{"compound": "NbTi₂Si₃C₆", "space_group": "No. 156", "method": "HSE06", "remark": "doubtful: it includes the strain energy of another functional's geometry", "E_f [eV/atom]": -0.07}
{"compound": "ordered MnSe₀.₅Te₀.₅", "space_group": "No. 156", "method": "HSE06", "remark": "not the ground state; doubtful: two programs disagree under PBEsol", "E_f [eV/atom]": -0.85}